Computed values

With HSEsol, we obtain for a 2D slab of HfSe4Sn (remark: doubtful: the step to a band edge, which was taken from another method's bands, may not hold here) a computed bandgap of 0.00 eV.
Calculations on Chevrel-phase BaMo6S8 (+0.8% biaxial strain in the (0001) plane) with WC yield a computed bandgap of 0.00 eV.
Calculations on hafnium titanate in P-4m2 (on the lattice of HfZrO4) with DFT-PBEsol yield a computed bandgap of 2.03 eV. Measurements on HfTiO4 (orthorhombic, Pbcn) find an optical gap of 3.42 eV (film, annealed, indirect allowed transition, XPS Hf:Ti 0.38:0.62, optical absorption).
Calculations on AsBaCa2P in P4mm (+0.8% biaxial strain in the (100) plane) with HSE06@PBE yield a computed bandgap of 2.22 eV.
With DFT-PBE, we obtain for HfNbO8V2 in C2/m (+2.4% biaxial strain in the (100) plane, other dimensions held) a computed bandgap of 0.00 eV.
With DFT-r2SCAN, we obtain for CaCu5 in P6/mmm (+1.5% biaxial strain in the (0001) plane) a computed bandgap of 0.00 eV.
Calculations on AlGaSb2 in P3m1 with r2SCAN+rVV10 yield a computed bandgap of 0.50 eV.
Calculations on Rb3Cl2Br in P-3m1 (on the lattice of Cs3Cl2Br) with GW (G0W0 from PBE) yield a computed bandgap of 6.53 eV.
Calculations on cubic GeI3Na with DFT-HSE06 yield a computed bandgap of 0.34 eV.
Calculations on 21R-silicon carbide (+1.5% biaxial strain in the (11-20) plane) with PBE+D3 yield a computed bandgap of 1.70 eV. As measured, unstrained SiC (21R, R3m) has a band gap of 2.86 eV (4.2 K, indirect, exciton gap (exciton binding energy not added)).
With HSE06@PBE, we obtain for Cs3Sb in P63/mmc a computed bandgap of 0.57 eV. Measurements on Cs3Sb (cubic, approximately NaTl type) find a band gap of 1.6 eV (p-type).
Calculations on MoS3SeW in Cm (+6.75% shear strain between [001] and [010]) with PBE0@PBE yield a computed bandgap of 2.13 eV.
With PW91, we obtain for KLaO6Sn2 in P4/mmm (at 2.5 GPa) a computed bandgap of 1.37 eV.
Calculations on PTO in Amm2 with PBE0 yield a computed bandgap of 4.09 eV.
Calculations on Ir3La in R-3m with vdW-DF-cx yield a computed bandgap of 0.00 eV. Experiment gives it a band gap of 0 eV (a metal, no gap).
Calculations on Cl3CsIRb3 in Pm-3m (+1% uniaxial strain along [110]) with HSE06@PBE yield a computed bandgap of 5.37 eV.